Computed values

[r2SCAN] Mg2HgZnO4 (Amm2), (010) surface, 8.0 Å film (remark: doubtful: the cells may differ in a second way, such as a distortion that only some of them made, so their differences needn't come from the stated change): specific surface energy = 1.65 J/m^2
[Tersoff (force field)] wurtzite GaN (P63mc), (10-10) surface, 11.0 Å film: specific surface energy = 1.83 J/m^2
[PET-OMat-S (machine-learned potential)] In3GaSb4(0 1 0) slab (Cm), 11.6 Å film: specific surface energy = 0.36 J/m^2
[PBEsol] tetragonal tungstic oxide(1 0 0) slab (P4/ncc), 13.2 Å film: specific surface energy = 0.94 J/m^2
[PET-OMAD-S (machine-learned potential)] HfZrO4 (hafnium zirconate) (P2_1), (1 0 0) surface plane, 15.1 Å film: specific surface energy = 1.86 J/m^2
[PBEsol] ScNbInC(10-10) slab (P6_3mc), 8.4 Å film (remark: doubtful: it includes the strain energy of another functional's geometry): specific surface energy = 2.39 J/m^2
[PBEsol] WMoN(1 1 0) slab (I4_1md), 6.0 Å film: specific surface energy = 3.04 J/m^2
[optB88-vdW] Li3Al2(0001) slab (R-3m), 14.0 Å film (remark: doubtful: it includes the strain energy of another functional's geometry): specific surface energy = 1.91 J/m^2
[PBE] Au2InSnSb2 (R3m), (11-20) surface, 7.3 Å film: specific surface energy = 0.34 J/m^2
[CHGNet 0.3.0 (machine-learned potential)] Fe3Co2 (R-3m), (0001) surface, 4.1 Å film: specific surface energy = 1.60 J/m^2
[PBE] B2NAs (C2/m), (010) surface, 3.9 Å film: specific surface energy = 1.13 J/m^2
[PET-OMat-S (machine-learned potential)] PdNiSeTe(11-20) slab (P3m1), 7.9 Å film: specific surface energy = 0.42 J/m^2
[LDA] L12 ZrIr3(1 1 1) slab, 4.6 Å film: specific surface energy = 2.99 J/m^2
[LDA] LiSbF2Br2 (Pmn21), (100) surface, 7.8 Å film (remark: doubtful: it includes the strain energy of another functional's geometry): specific surface energy = 0.20 J/m^2
[PET-OMat-S (machine-learned potential)] Pb2TeS(1 1 0) slab (P4/mmm), 9.4 Å film: specific surface energy = 0.15 J/m^2
[PBEsol] Ag2S (silver(I) sulfide) (Cmcm), (1 0 0) surface plane, 7.0 Å film: specific surface energy = 0.47 J/m^2
[PBE] BaCuP(11-20) slab (P6_3/mmc), 6.3 Å film: specific surface energy = 0.69 J/m^2
[Buckingham (force field)] titania-II(0 1 0) slab, 5.5 Å film: specific surface energy = 1.83 J/m^2 [lab value: TiO2 (rutile, P42/mnm): mean surface energy 2.2 J/m² (anhydrous surface)]
[PW91] CsO3Cl (Pmn21), (100) surface, 9.8 Å film (remark: doubtful: it includes the strain energy of another functional's geometry): specific surface energy = 0.20 J/m^2
[PBE] NiBi2(0 0 1) slab (C2/m), 5.5 Å film: specific surface energy = 0.25 J/m^2
[PET-MAD-S 1.6 (machine-learned potential)] bcc niobium metal(1 1 1) slab, 3.8 Å film: specific surface energy = 2.53 J/m^2 [lab value: Nb (Im-3m): mean surface energy 2.1 J/m² (high temperature, near melting point)]
[PBE] Pd (Fm-3m), (111) surface, 13.4 Å film (remark: doubtful: it includes the strain energy of another functional's geometry): specific surface energy = 1.44 J/m^2 [lab value: Pd (fcc, Fm-3m): mean surface energy 2.1 J/m²]
[PBE] PtNiSi2 (Pmc21), (010) surface, 11.5 Å film (remark: doubtful: it includes the strain energy of another functional's geometry): specific surface energy = 2.09 J/m^2
[PBE] C40 NbSi2 (P6222), (0001) surface, 4.4 Å film (remark: doubtful: it includes the strain energy of another functional's geometry): specific surface energy = 2.14 J/m^2